DFT results

Formula, Symmetry, Case, Functional, Remark, Result
monoclinic tungsten diphosphide, -, "+3% biaxial strain in the (100) plane, other dimensions held", rMS-RPBEl, -, N(E) within ~0.2 eV of E_F 0.295 states/eV per atom; E_strained − E_unstrained 35.38 meV/atom; ⟨σ_∥⟩ (tension positive) 12.18 GPa
GaSrSb, P3m1, -, PBEsol, -, frequency of the lowest Γ-point optical mode (negative values denote imaginary frequencies) 113.0 cm-1
Au3Na2KSbP, R3m, +0.8% biaxial strain in the (0001) plane, rev-vdW-DF2, -, calculated band gap 0.2 eV
PbSnGe2Si2, P-1, -, vdW-DF2, doubtful: it includes the strain energy of another functional's geometry, E_form 0.2 eV atom⁻¹
TiSi2C3, P3m1, -2% uniaxial strain along [0001], TM, -, E_strained − E_unstrained 5.624 meV/atom; uniaxial normal stress (compression negative) -7.951 GPa
Mg4K2Cs2SbAs3, I4mm, +1.5% biaxial strain in the (001) plane, PBEsol, -, atomic volume 30 Å^3/atom
Ga2In2N3Sb, Pm, -, PBEsol, -, atomic volume 17 Å^3/atom
Al6InP7, Imm2, -, r²SCAN+D3(BJ)-ATM, -, calculated band gap 1.7 eV
Ta2NbSi, Ama2, -, AM05, -, N(E) within ~0.4 eV of E_F 0.965 states/eV per atom
Al2GaN2As, I-4m2, -, r²SCAN, -, E_form -0.6 eV atom⁻¹
Zr2N2Te, P63/mmc, -1% biaxial strain in the (0001) plane, r²SCAN, -, frequency of the lowest Γ-point optical mode (negative values denote imaginary frequencies) 68.11 cm-1
IrBaGe, P4/nmm, +1.5% biaxial strain in the (001) plane, HSE06, doubtful: it relaxed to a cell whose proportions differ from the given one's by over 8%, atomic volume 30 Å^3/atom
Bi2AgPO6, P2/m, -, r²SCAN, -, electron band mass 1.58 m_e
Ca4PTe2Cl, I4/mmm, -, LDA (VWN), -, calculated band gap 1.6 eV
Pt2YCa, P4/mmm, -, PET-OMat-S (machine-learned potential), -, Hill-averaged shear modulus G_H 29.58 GPa; VRH Young's modulus 78.68 GPa; elastic stiffness coefficient c11 114.7 GPa; elastic stiffness coefficient c12 64.27 GPa; elastic stiffness coefficient c13 57.08 GPa; elastic stiffness coefficient c33 109.0 GPa
AlNbO4 (aluminum orthoniobate), Cmmm, -, r²SCAN, -, E_form -3.0 eV atom⁻¹